CoFe (space group R-3m) was studied in SevenNet-l3i5 (machine-learned potential), where its formation energy equals 0.02 eV per atom.

TiTaAl4 (space group Amm2) was studied in PET-MAD-S 1.6 (machine-learned potential) (remark: without LO-TO splitting), where its ω_max(Γ) equals 364 cm-1.

Within PBE0, trigonal barium antimonate (space group P-31m, trigonal) is found to have a calculated E_gap of 5.22 eV.

Within PET-OMat-S (machine-learned potential), trigonal GaB5N5P (space group P3m1, trigonal) (+2.4% equibiaxial strain in (0001)) is found to have a strain energy E_s of 14.31 meV/atom and a direction-averaged in-plane stress σ_ip (positive for tension) of 11.75 GPa.